Computed values

formula & space group & case & theory & result \\
\hline
RuSe2 & Pnnm & (010) surface & r2SCAN meta-GGA & surface energy 1.15 J/m² \\
MgNi4O8 & Imm2 & - & r2SCAN+U & density 4.88 g/cm³; energy above competing phases 89 meV/atom \\